DFT results

Ag2In2GeO6 (space group No. 12), (010)-oriented surface, 9.5 Å thick | mBEEF (remark: doubtful: it includes the strain energy of another functional's geometry) | surface energy σ 0.99 J m-2